Bi₂Te₂S/ZrNBr vdW heterojunction by r2SCAN+rVV10 -> interlayer binding energy per unit area 13.2 meV/Å^2, vdW gap width 3.64 Å, interface dipole barrier 0.0605 eV
Hf₃P in I-4, No. 82, (1 3 0) surface by r²SCAN -> electron work function 3.38 eV
BaZrO₃(100) with an Au(100) overlayer by r2SCAN+rVV10 with HSE06 band edges (remark: this method failed a lab check: a barrier's change between two metals on one substrate) -> n-type Schottky barrier 1.98 eV, p-type Schottky barrier 2.70 eV
Ag–AlP(001) interface by r²SCAN -> interface energy 1.20 J/m^2